{"formula": "WMoS2Te2", "sg": "No. 8", "case": "two-dimensional crystal, number of layers: 1", "xc": "vdW-DF-C09", "energy of formation [eV per atom]": -0.43}
{"formula": "Na2NBr", "sg": "No. 187", "xc": "r²SCAN", "lattice constant a [Å]": 3.970, "lattice constant c [Å]": 11.96}
{"formula": "SiC3", "sg": "No. 42", "xc": "MEAM (force field)", "remark": "doubtful: it relaxed to a cell whose proportions differ from the given one's by over 8%", "highest zone-centre vibration of the computed cell [cm⁻¹]": 1531, "energy of mixing from Si and C in the I4/mmm structure [meV/atom]": 113.7}
{"formula": "Si3CSn2", "sg": "No. 44", "case": "(010) slab, film thickness 11.8 Å", "xc": "PBEsol", "work function [eV]": 4.38}
{"formula": "Cs6Cu2SO", "sg": "No. 164", "xc": "PBEsol", "density [g/cm³]": 3.543, "mean distance to the nearest neighbour [Å]": 3.045, "lattice constant a [Å]": 8.036, "lattice constant c [Å]": 8.151, "mean distance from O to its 6 nearest neighbours [Å]": 2.808, "mean distance from S to its 6 nearest neighbours [Å]": 3.256}
{"formula": "CsKBr2", "sg": "No. 166", "case": "(11-20) slab, film thickness 5.0 Å", "xc": "WC", "remark": "doubtful: it includes the strain energy of another functional's geometry", "surface energy [J/m²]": 0.15}
{"formula": "PtRu3Ni2Si3", "sg": "Amm2", "xc": "PBE", "volume [Å³ per atom]": 12.9}
{"formula": "Ge5Si", "sg": "Cm", "case": "neutral Si vacancy, 30-atom cell, Ge-rich", "xc": "PBE", "defect formation energy [eV]": 2.45}
{"formula": "corundum-type In2S3", "case": "(0001) slab, film thickness 5.9 Å", "xc": "rSCAN", "remark": "doubtful: it includes the strain energy of another functional's geometry", "surface energy [J/m²]": 0.34}
{"formula": "TiNbGe2", "sg": "No. 65", "case": "(010) slab, film thickness 7.0 Å", "xc": "r²SCAN", "work function [eV]": 3.94}
{"formula": "Ta7NbC8", "sg": "No. 12", "case": "neutral Ta vacancy (VTa) (site 1 of 4), 32 atoms/cell", "xc": "PBE", "mean outward shift of the defect site's first shell of neighbours [Å]": 0.042, "largest shift of a host atom [Å]": 0.095}
{"formula": "Al3BN4", "sg": "Cmc21", "case": "Si substituting for B, 1 in 8", "xc": "PBE", "substitution energy [eV]": 0.89}